DFT results

rev-vdW-DF2 run on PtMnSTe (R3m, #160) finished: net moment = 0.79 μB per atom
GGA-PBE run on W-Mo-Cu-Al compound WMoCuAl5 (P4/mmm, #123), (110) biaxial strain, ε = +1.5% finished: lattice constant a = 3.799 Å, lattice constant c = 8.416 Å, density = 6.539 g/cm³, mean distance to the nearest neighbour = 2.661 Å, shortest distance from W to its first shell of neighbours = 2.661 Å, longest distance from W to its first shell of neighbours = 2.759 Å
GGA-PBEsol run on β-gallium(III) oxide (C2/m, #12), +1.5% (010) biaxial strain, out-of-plane dimension fixed finished: mean distance to the nearest neighbour = 1.882 Å, shortest distance from Ga to its first shell of neighbours = 1.850 Å, longest distance from Ga to its first shell of neighbours = 2.097 Å
GGA-PBE run on BePbAs2 (beryllium lead arsenide) (R3m, #160) finished: density of states within about 0.2 eV of the Fermi level = 0.120 states/eV per atom